Formula, Symmetry, Theory, "ΔE_H* (MLFF energy and relaxation, not DFT-relaxed) [eV]", "ΔE_N* (MLFF energy and relaxation, not DFT-relaxed) [eV]", MLIP-predicted adsorption energy difference (H minus N) at the MLIP-optimized geometry without DFT reoptimization [eV]
NZr3(010) surface, "Pnma, no. 62", "learned potential, on a structure that it relaxed and DFT didn't", -1.05, -3.34, 2.29